Calculated properties

DFT (r2SCAN) gives Sr2MgPt2In3 in No. 8 an unscreened free-carrier plasma energy ħω_p of 3.82 eV, a minimum principal-axis bare plasma energy ħω_p,min of 3.08 eV, a lowest plasmon frequency of 11.43 eV, a plasmonic quality factor −ε1/ε2 at 633 nm of 0.18, an opaque-surface solar absorptance α_sol of 42 % and a T_vis of a 10 nm film of 32 %.
DFT (r2SCAN) predicts that NiPdSi2 in No. 26 has an unscreened free-carrier plasma energy ħω_p of 5.13 eV, a minimum principal-axis bare plasma energy ħω_p,min of 4.27 eV, a lowest plasmon frequency of 20.20 eV, an opaque-surface solar absorptance α_sol of 45 %, a T_vis of a 10 nm film of 24 % and a spectral width of the hyperbolic regime of 0.00 eV.
r2SCAN+rVV10 predicts that Y8InS4 in No. 87 has an unscreened free-carrier plasma energy ħω_p of 1.89 eV, a minimum principal-axis bare plasma energy ħω_p,min of 1.62 eV, a lowest plasmon frequency of 14.50 eV, an opaque-surface solar absorptance α_sol of 50 %, a T_vis of a 10 nm film of 39 % and a spectral width of the hyperbolic regime of 0.00 eV.
DFT (r2SCAN) predicts that In12Sn3Sb in No. 123 has an unscreened free-carrier plasma energy ħω_p of 7.82 eV, a minimum principal-axis bare plasma energy ħω_p,min of 6.22 eV, a lowest plasmon frequency of 11.70 eV, a plasmonic quality factor −ε1/ε2 at 633 nm of 1.5, an opaque-surface solar absorptance α_sol of 14 % and a T_vis of a 10 nm film of 13 %.
r2SCAN+rVV10 predicts that Y5Si2Sb2 in No. 64 has an unscreened free-carrier plasma energy ħω_p of 2.00 eV, a minimum principal-axis bare plasma energy ħω_p,min of 1.49 eV, a lowest plasmon frequency of 14.80 eV, an opaque-surface solar absorptance α_sol of 56 %, a T_vis of a 10 nm film of 32 % and a spectral width of the hyperbolic regime of 0.00 eV.
DFT (r2SCAN) predicts that Zr2TlC (zirconium thallium carbide) in No. 194 has an unscreened free-carrier plasma energy ħω_p of 3.90 eV, a minimum principal-axis bare plasma energy ħω_p,min of 1.82 eV, a lowest plasmon frequency of 15.68 eV, an opaque-surface solar absorptance α_sol of 47 %, a T_vis of a 10 nm film of 23 % and a spectral width of the hyperbolic regime of 0.00 eV.
DFT (r2SCAN) gives Hf2CrB6 in No. 191 an unscreened free-carrier plasma energy ħω_p of 3.41 eV, a minimum principal-axis bare plasma energy ħω_p,min of 3.35 eV, a lowest plasmon frequency of 22.15 eV, an opaque-surface solar absorptance α_sol of 47 %, a T_vis of a 10 nm film of 29 % and a spectral width of the hyperbolic regime of 0.00 eV.
DFT (r2SCAN) gives V4Si2CN in No. 164 an unscreened free-carrier plasma energy ħω_p of 3.97 eV, a minimum principal-axis bare plasma energy ħω_p,min of 2.63 eV, a lowest plasmon frequency of 18.73 eV, a plasmonic quality factor −ε1/ε2 at 633 nm of 0.09, an opaque-surface solar absorptance α_sol of 41 % and a T_vis of a 10 nm film of 27 %.